DFT results

Calculations on Cs2Cu3ZrF12 (space group R-3m) with r2SCAN and HSE06 yield an optical dielectric constant of 2.20, an ionic dielectric constant of 9.08, an optical index n of 1.48, a linear birefringence of 0.046, a R (below Eg) of 0.038 and an optical polarizability of 20.6 Å³ per formula unit.

With DFT (r2SCAN), we obtain for KInGe2O6 (space group C2/c) an optical dielectric constant of 3.28, an ionic dielectric constant of 4.57, an optical index n of 1.81, a linear birefringence of 0.029, a R (below Eg) of 0.083 and an optical polarizability of 13.8 Å³ per formula unit.

Calculations on fluckite (CaMn(HAsO4)2·2H2O) with r2SCAN+U+rVV10 and HSE06 yield an optical dielectric constant of 2.64, an ionic dielectric constant of 3.89, an optical index n of 1.63, a linear birefringence of 0.030, a R (below Eg) of 0.057 and an optical polarizability of 18.1 Å³ per formula unit. As measured, it has a refractive index of 1.642 (fluckite, at 589 nm, greatest principal value).

Calculations on ZnInGaTeSe3 (space group P1) with hybrid DFT (HSE06) yield an optical dielectric constant of 6.90, an optical index n of 2.63, a linear birefringence of 0.035, a R (below Eg) of 0.201 and an optical polarizability of 30.0 Å³ per formula unit.